PBEsol on rescaled r²SCAN geometries predicts that a freestanding (11-20) thin film (t = 0.65 nm) of Mo1 P1 [P-6m2] (4 atomic layers, with 5.6 O atoms/nm² adsorbed in an ordered layer on the top face, 300 K, current along [1-100]) (remark: not checked against measurements; a lower magnetic state may have been missed; functionals differ widely on its moments) has a ballistic Landauer conductance per width of 1.80 G₀/nm, a specific ballistic conductance G_b/A of 0.216 ×10¹⁵ S/m², a ballistic conductance per unit area normalised by its bulk value of 0.349, a conductivity normalised by its bulk value at the same constant τ of 0.0928 and a ballistic conductance normalized to the clean-film value in the same crystallographic direction of 0.557.